Computed values

Within r²SCAN, orthorhombic Fe1 Hf2 Ti1 [Imm2, #44] is found to have an intraband plasma frequency of 2.75 eV, an rms electron group velocity at EF of 2.67 ×10⁵ m/s, a ρλ of 19.4 ×10⁻¹⁶ Ω m², a smallest principal plasma frequency of 2.08 eV, a maximum Drude plasma frequency of 3.70 eV and a ρλ product along the best axis of 11.3 ×10⁻¹⁶ Ω m². tetragonal Fe1 Ni2 Ta1 [P4/mmm, #123] was studied in r²SCAN, where its intraband plasma frequency equals 3.46 eV, its rms electron group velocity at EF equals 3.53 ×10⁵ m/s, its ρλ equals 17.1 ×10⁻¹⁶ Ω m², its smallest principal plasma frequency equals 3.45 eV, its maximum Drude plasma frequency equals 3.49 eV and its ρλ product along the best axis equals 16.9 ×10⁻¹⁶ Ω m². BaMgPtGa2 [Imm2] was studied in r²SCAN, where its intraband plasma frequency equals 4.19 eV, its rms electron group velocity at EF equals 6.17 ×10⁵ m/s, its ρλ equals 18.7 ×10⁻¹⁶ Ω m², its smallest principal plasma frequency equals 3.78 eV, its maximum Drude plasma frequency equals 4.58 eV and its ρλ product along the best axis equals 16.9 ×10⁻¹⁶ Ω m². Within r²SCAN, cubic Cd1 Dy1 [Pm-3m, #221] is found to have an intraband plasma frequency of 4.18 eV, an rms electron group velocity at EF of 4.38 ×10⁵ m/s and a ρλ of 13.1 ×10⁻¹⁶ Ω m².